First-principles data

formula	symmetry	system	functional	remark	result
Hf2MgNi9	P4/mmm	ε_biax = +0.8% in the (001) plane	DFT-PBEsol	doubtful	strain-induced change in total energy 1.182 meV atom⁻¹
Sn2Ge3Se5	Immm	+1.5% biaxial strain in the (001) plane	DFT (r2SCAN)	-	strain-induced change in total energy 3.738 meV atom⁻¹; avg. in-plane stress (+ = tension) 1.703 GPa